Computed values

the ALD surface step MoF6* + H* → MoF5* + HF* on Mo(110) with 5.3 nm⁻² of preadsorbed H (simulation cell of 1.12 nm² in the surface plane) was studied in RPBE//rev-vdW-DF2 (remark: only an estimate, as no saddle converged; further bonds break past the saddle), where its transition-state energy relative to the separately adsorbed reactants equals 0.84 eV.
Within rev-vdW-DF2, the reaction Ru(tmm)(CO)3* + O* → Ru(tmm)(CO)2* + CO2* on Ru(0001) precovered with 10.1 O per nm² (1.59 nm² cell, tmm: trimethylenemethane) (remark: this method missed its lab check on clean surfaces' barriers; the barrier may be far too high, as the path may not begin at the reactant's lowest pose; the barrier may be too low, as DFT didn't follow the whole path; DFT didn't follow the whole path) is found to have a transition-state energy relative to the separately adsorbed reactants of 1.77 eV.